Calculated properties

BaN2Zr(100) surface (space group P4/nmm, No. 129) (6.2 Å film) was studied in HSE12s, where its conduction band minimum below the vacuum level equals 1.41 eV.
Within HSE06, the (010) surface of CaAgSb (space group Pnma) (6.8 Å film) is found to have a conduction band minimum below the vacuum level of 3.54 eV.